{"formula": "gas-phase dissociative ionization e⁻ + HfCl4(NCMe) → HfCl3(NCMe)⁺ + Cl + 2 e⁻", "case": "NCMe: acetonitrile", "xc": "CCSD(T)//ωB97X-D3(BJ)", "remark": "not checked against measurements", "thermodynamic threshold (T = 0 K) [eV]": 10.61}
{"formula": "the gas-phase dissociative ionization e⁻ + SiEt(NMe2)3 → SiEt(NMe2)2 + NMe2⁺ (rearranged) + 2 e⁻", "xc": "ωB97M-V//ωB97X-D3(BJ)", "remark": "not checked against measurements", "thermodynamic threshold (T = 0 K) [eV]": 10.00}
{"formula": "gas-phase dissociative ionization e⁻ + Ir(NMe2)2 → Ir(NMe2) + NMe2⁺ (rearranged) + 2 e⁻", "xc": "r2SCAN-D4//ωB97X-D3(BJ)", "remark": "not checked against measurements", "thermodynamic threshold (T = 0 K) [eV]": 9.42}
{"formula": "gas-phase dissociative ionization e⁻ + RhCp(N2) → RhCp + N2⁺ + 2 e⁻", "xc": "CCSD(T)//ωB97X-D3(BJ)", "remark": "not checked against measurements; some of this molecule's thresholds have a large triples correction; a ground state's spin is unsure", "thermodynamic threshold (T = 0 K) [eV]": 16.40}
{"formula": "gas-phase dissociative ionization e⁻ + ZrCp(OH)2 → Zr(OH)2 + Cp⁺ + 2 e⁻", "xc": "CCSD(T)//ωB97X-D3(BJ)", "remark": "not checked against measurements; a ground state's spin is unsure", "thermodynamic threshold (T = 0 K) [eV]": 13.12}
{"formula": "gas-phase ion-pair formation e⁻ + InH(NMe2) → InH⁻ + NMe2⁺ (rearranged) + e⁻", "xc": "r2SCAN-D4//ωB97X-D3(BJ)", "remark": "not checked against measurements", "thermodynamic threshold (T = 0 K) [eV]": 6.63}
{"formula": "the gas-phase dissociative ionization e⁻ + BCl2(NC4H8) → BCl2 + NC4H8⁺ (rearranged) + 2 e⁻", "case": "ligand: pyrrolidino", "xc": "PBE0-D3(BJ)//ωB97X-D3(BJ)", "remark": "not checked against measurements", "thermodynamic threshold (T = 0 K) [eV]": 10.51}
{"formula": "gas-phase ion-pair formation e⁻ + Si(SiMe3)Cl3 → SiCl3⁻ + SiMe3⁺ + e⁻", "xc": "CCSD(T)//ωB97X-D3(BJ)", "remark": "not checked against measurements", "thermodynamic threshold (T = 0 K) [eV]": 6.96}
{"formula": "gas-phase ion-pair formation e⁻ + Zr(NHMe)(NMe2)3 → Zr(NMe2)3⁺ + NHMe⁻ + e⁻", "xc": "PBE0-D3(BJ)//ωB97X-D3(BJ)", "remark": "not checked against measurements", "thermodynamic threshold (T = 0 K) [eV]": 8.71}
{"formula": "gas-phase dissociative ionization e⁻ + SbCl3(SMe2) → SbCl2(SMe2) + Cl⁺ + 2 e⁻", "xc": "PBE0-D3(BJ)//ωB97X-D3(BJ)", "remark": "not checked against measurements", "thermodynamic threshold (T = 0 K) [eV]": 16.40}
{"formula": "the gas-phase dissociative electron attachment e⁻ + Hf(NHMe)(NMe2)3 → Hf(NMe2)3⁻ + NHMe", "xc": "PBE0-D3(BJ)//ωB97X-D3(BJ)", "remark": "not checked against measurements", "thermodynamic threshold (T = 0 K) [eV]": 4.05}
{"formula": "gas-phase ion-pair formation e⁻ + Fe(dmbd)(CO)3 → Fe(dmbd)(CO)2⁻ + CO⁺ + e⁻", "case": "dmbd: 2,3-dimethylbutadiene", "xc": "ωB97M-V//ωB97X-D3(BJ)", "remark": "not checked against measurements; the double hybrid and the other functionals disagree", "thermodynamic threshold (T = 0 K) [eV]": 14.38}
{"formula": "the gas-phase dissociative ionization e⁻ + MnEt(CO)4 → Mn(CO)4 + C2H5⁺ + 2 e⁻", "xc": "r2SCAN-D4//ωB97X-D3(BJ)", "remark": "not checked against measurements; a ground state's spin is unsure", "thermodynamic threshold (T = 0 K) [eV]": 10.77}
{"formula": "gas-phase ion-pair formation e⁻ + Te(NH2)(NEt2) → Te(NH2)⁻ + NEt2⁺ (rearranged) + e⁻", "xc": "r2SCAN-D4//ωB97X-D3(BJ)", "remark": "not checked against measurements", "thermodynamic threshold (T = 0 K) [eV]": 5.33}
{"formula": "the gas-phase dissociative electron attachment e⁻ + TaCl3(NMe2) → TaCl3 + NMe2⁻", "xc": "CCSD(T)//ωB97X-D3(BJ)", "remark": "not checked against measurements; a ground state's spin is unsure", "thermodynamic threshold (T = 0 K) [eV]": 3.31}
{"formula": "gas-phase dissociative electron attachment e⁻ + V(NtBu)Br3 → VBr3 + NtBu⁻", "xc": "r2SCAN-D4//ωB97X-D3(BJ)", "remark": "not checked against measurements; the double hybrid and the other functionals disagree", "thermodynamic threshold (T = 0 K) [eV]": 3.95}
{"formula": "gas-phase dissociative ionization e⁻ + MgCpCl → MgCp⁺ + Cl + 2 e⁻", "xc": "B2GP-PLYP-D3(BJ)//ωB97X-D3(BJ)", "remark": "not checked against measurements", "thermodynamic threshold (T = 0 K) [eV]": 11.42}
{"formula": "gas-phase dissociative electron attachment e⁻ + GeMe3(dmp) → GeMe3⁻ + dmp", "case": "dmp: 3-dimethylaminopropyl", "xc": "B2GP-PLYP-D3(BJ)//ωB97X-D3(BJ)", "remark": "not checked against measurements", "thermodynamic threshold (T = 0 K) [eV]": 2.17}
{"formula": "gas-phase dissociative electron attachment e⁻ + ScCl3(NMe3) → ScCl3⁻ + NMe3", "xc": "B2GP-PLYP-D3(BJ)//ωB97X-D3(BJ)", "remark": "not checked against measurements", "thermodynamic threshold (T = 0 K) [eV]": 0.19}
{"formula": "gas-phase EI fragmentation ScCl₂(NiPr₂) + e⁻ → [ScCl(NiPr₂)]⁺ (rearrangement ion) + Cl + 2e⁻", "xc": "B2GP-PLYP-D3(BJ)//ωB97X-D3(BJ)", "remark": "not checked against measurements", "thermodynamic threshold (T = 0 K) [eV]": 11.00}
{"formula": "the gas-phase dissociative ionization e⁻ + SnF4(C2H4) → SnF3(C2H4)⁺ + F + 2 e⁻", "xc": "CCSD(T)//ωB97X-D3(BJ)", "remark": "not checked against measurements", "thermodynamic threshold (T = 0 K) [eV]": 12.75}
{"formula": "gas-phase dissociative ionization e⁻ + Ru(allyl)(CO)2 → Ru(allyl)(CO) + CO⁺ + 2 e⁻", "xc": "CCSD(T)//ωB97X-D3(BJ)", "remark": "not checked against measurements", "thermodynamic threshold (T = 0 K) [eV]": 16.01}
{"formula": "gas-phase dissociative electron attachment e⁻ + AlCl2(dmae) → AlCl(dmae)⁻ + Cl", "case": "dmae: 2-dimethylaminoethoxo", "xc": "CCSD(T)//ωB97X-D3(BJ)", "remark": "not checked against measurements", "thermodynamic threshold (T = 0 K) [eV]": 4.39}
{"formula": "gas-phase dissociative ionization e⁻ + SbH(iPr)2 → Sb(iPr)2 + H⁺ + 2 e⁻", "xc": "PBE0-D3(BJ)//ωB97X-D3(BJ)", "remark": "not checked against measurements", "thermodynamic threshold (T = 0 K) [eV]": 16.38}
{"formula": "gas-phase dissociative ionization e⁻ + MnCp(CO)2(OH2) → Mn(CO)2(OH2)⁺ + Cp + 2 e⁻", "xc": "PBE0-D3(BJ)//ωB97X-D3(BJ)", "remark": "not checked against measurements", "thermodynamic threshold (T = 0 K) [eV]": 9.18}
{"formula": "the gas-phase dissociative electron attachment e⁻ + MnCp(CO)(CNMe) → Mn(CO)(CNMe) + Cp⁻", "case": "CNMe: methyl isocyanide", "xc": "ωB97M-V//ωB97X-D3(BJ)", "remark": "not checked against measurements; a ground state's spin is unsure", "thermodynamic threshold (T = 0 K) [eV]": 1.96}
{"formula": "gas-phase dissociative electron attachment e⁻ + CrO2(OEt)2 → CrO(OEt)2 + O⁻", "xc": "ωB97M-V//ωB97X-D3(BJ)", "remark": "not checked against measurements; the double hybrid and the other functionals disagree", "thermodynamic threshold (T = 0 K) [eV]": 2.57}
{"formula": "the gas-phase dissociative ionization e⁻ + CoH(chd) → CoH⁺ + chd + 2 e⁻", "case": "chd: 1,3-cyclohexadiene", "xc": "CCSD(T)//ωB97X-D3(BJ)", "remark": "not checked against measurements; a large triples correction; spin-contaminated", "thermodynamic threshold (T = 0 K) [eV]": 9.90}
{"formula": "gas-phase dissociative electron attachment e⁻ + ScEt2(NH2) → ScEt(NH2) + C2H5⁻", "xc": "ωB97M-V//ωB97X-D3(BJ)", "remark": "not checked against measurements", "thermodynamic threshold (T = 0 K) [eV]": 3.13}
{"formula": "the gas-phase dissociative electron attachment e⁻ + Mo(CO)5(py) → Mo(CO)4(py)⁻ + CO", "case": "py: pyridine", "xc": "PBE0-D3(BJ)//ωB97X-D3(BJ)", "remark": "not checked against measurements", "thermodynamic threshold (T = 0 K) [eV]": 0.38}
{"formula": "gas-phase dissociative ionization e⁻ + TeMe(NHtBu) → Te(NHtBu) + CH3⁺ + 2 e⁻", "xc": "r2SCAN-D4//ωB97X-D3(BJ)", "remark": "not checked against measurements", "thermodynamic threshold (T = 0 K) [eV]": 12.07}
{"formula": "gas-phase dissociative electron attachment e⁻ + MoO2Cl(NMe2) → MoO2Cl + NMe2⁻", "xc": "CCSD(T)//ωB97X-D3(BJ)", "remark": "not checked against measurements; some of this molecule's thresholds have a large triples correction", "thermodynamic threshold (T = 0 K) [eV]": 3.25}